DFT results

When Ga8Ir3Dy3 in Immm, No. 71 is calculated with r2SCAN, the average net Bader charge per Dy atom is 1.60 e, the average net Bader charge per Ir atom is -1.26 e and the average net Bader charge per Ga atom is -0.12 e.
We ran r2SCAN+U on FeZnF5 in P-1, No. 2 and found that its volume scaling exponent of the magnetic moment is -0.05 and its bulk modulus −V(∂P/∂V) is 52.0 GPa.